First-principles data

Q: What does HSE give for In3Pd2Ni (P-3m1) (using the Pd2PtIn3 cell parameters)?
A: The DOS within ~0.2 eV of E_F is 0.273 states/eV per atom.

Q: What does r2SCAN+D3(BJ) give for Si2CGe (Fmm2) ([001] axis strained uniaxially by -0.8%)?
A: The DOS within ~0.2 eV of E_F is 0.033 states/eV per atom.

Q: What does HSE give for Cu4NbZn (F-43m) (using the MgNbCu4 cell parameters)?
A: The DOS within ~0.2 eV of E_F is 0.593 states/eV per atom.

Q: What does r²SCAN give for NiYSi (P-6m2) (using the YAuSi cell parameters) (remark: doubtful: it relaxed to a cell whose proportions differ from the given one's by over 8%)?
A: The DOS within ~0.2 eV of E_F is 0.853 states/eV per atom, the Fermi velocity averaged over the Fermi surface is 4.034 10⁵ m/s, the max. atomic spin moment m_s is 0.000 Bohr magnetons, the Drude plasma energy ħω_p averaged over directions is 4.643 eV, the ħω_p,ab is 4.596 eV and the free-carrier plasma energy in the c direction is 4.736 eV.

Task: estimate the BEEF-vdW result for Ti2LaSi2C (P4/mmm) (using the LaV2Si2C cell parameters).
Answer: DOS within ~0.2 eV of E_F 0.415 states/eV per atom

Q: What does r²SCAN give for AlGa2Cu3 (P4/mmm)?
A: The DOS within ~0.2 eV of E_F is 0.236 states/eV per atom, the Drude plasma energy ħω_p averaged over directions is 8.197 eV, the ħω_p,ab is 9.243 eV, the free-carrier plasma energy in the c direction is 5.541 eV, the direction-averaged resistivity scaling figure of merit (ρ_0λ) is 9.199 10⁻¹⁶ Ω m² and the ρ_0λ within the basal plane is 7.354 10⁻¹⁶ Ω m².

Q: What does r2SCAN+SOC give for GaZnCuIr (I-4m2)?
A: The DOS within ~0.2 eV of E_F is 0.308 states/eV per atom and the Fermi velocity averaged over the Fermi surface is 7.052 10⁵ m/s.

Q: What does SCAN give for W3Mo2Ta (P4/mmm)?
A: The DOS within ~0.2 eV of E_F is 0.417 states/eV per atom.

Q: What does vdW-DF3-opt1 give for MoNb2Ta (Immm) (using the HfNb2Mo cell parameters)?
A: The DOS within ~0.2 eV of E_F is 0.999 states/eV per atom and the Fermi velocity averaged over the Fermi surface is 4.649 10⁵ m/s.

Q: What does vdW-DF-cx give for Pd2Ta (Immm) ((100) in-plane biaxial strain of -2.25%, no out-of-plane cell relaxation)?
A: The DOS within ~0.2 eV of E_F is 0.554 states/eV per atom, the Fermi velocity averaged over the Fermi surface is 5.326 10⁵ m/s, the strain energy per atom is 28.57 meV per atom and the direction-averaged in-plane stress σ_ip (positive for tension) is -13.92 GPa.

Q: What does r2SCAN+SOC give for ditungsten boride (W2B) (I4/mcm) ([100] axis strained uniaxially by +3%)?
A: The DOS within ~0.2 eV of E_F is 0.518 states/eV per atom, the strain energy per atom is 14.11 meV per atom and the uniaxial stress σ (positive in tension) is 12.09 GPa.

Task: estimate the vdW-DF-cx result for Ge2SSeTe2 (P3m1).
Answer: DOS within ~0.2 eV of E_F 0.815 states/eV per atom

Task: estimate the DFT-LDA result for MoGeAs (P4/nmm).
Answer: DOS within ~0.2 eV of E_F 0.788 states/eV per atom

Q: What does LAK give for AgGaAl5 (P4/mmm) (remark: doubtful)?
A: The DOS within ~0.2 eV of E_F is 0.368 states/eV per atom.

Task: estimate the rev-vdW-DF2 result for ZrReSeTe3 (P3m1).
Answer: DOS within ~0.2 eV of E_F 0.621 states/eV per atom

Q: What does optB88-vdW give for ZnMoNb2 (P4/mmm) ([110] axis strained uniaxially by -2.25%)?
A: The DOS within ~0.2 eV of E_F is 0.518 states/eV per atom, the strain energy per atom is 5.350 meV per atom and the uniaxial stress σ (positive in tension) is -4.505 GPa.

Q: What does AM05+SOC give for Al2ZnPtSr (I4mm)?
A: The DOS within ~0.2 eV of E_F is 0.528 states/eV per atom.

Task: estimate the GGA-PBEsol result for PbSi3CGe3 (Pmm2).
Answer: DOS within ~0.2 eV of E_F 0.026 states/eV per atom

Task: estimate the OFR2 result for In2AuPt (P-3m1).
Answer: DOS within ~0.2 eV of E_F 0.375 states/eV per atom and Fermi velocity averaged over the Fermi surface 9.799 10⁵ m/s

Task: estimate the BEEF-vdW result for RuYSi (P4/nmm).
Answer: DOS within ~0.2 eV of E_F 0.674 states/eV per atom

Q: What does GGA-PBEsol give for Pd2MgCa2 (Immm) (+1.6% equibiaxial strain in (001))?
A: The DOS within ~0.2 eV of E_F is 0.422 states/eV per atom, the strain energy per atom is 4.214 meV per atom and the direction-averaged in-plane stress σ_ip (positive for tension) is 1.858 GPa.

Task: estimate the HSE result for Ti3Mo3Ge2Si (P-62m) (-2% uniaxial strain along [0001]).
Answer: DOS within ~0.2 eV of E_F 0.486 states/eV per atom, strain energy per atom 4.827 meV per atom and uniaxial stress σ (positive in tension) -5.143 GPa

Task: estimate the r²SCAN result for AlSc3Si2 (Immm) (+2.25% shear deformation between [100] and [010]).
Answer: DOS within ~0.2 eV of E_F 0.548 states/eV per atom, strain energy per atom 3.106 meV per atom and shearing stress (τ) 2.356 GPa

Q: What does DFT-LDA give for cubic Laves phase Co2Yb (+2% equibiaxial strain in (001)) (remark: 4f moments left out)?
A: The DOS within ~0.2 eV of E_F is 1.411 states/eV per atom, the spin polarization near E_F is -60.13 % and the max. atomic spin moment m_s is 0.723 Bohr magnetons.